According to r²SCAN, Al1 Ga1 In3 N5 in R3m, no. 160 has a conduction-band effective mass of 0.08 m_e.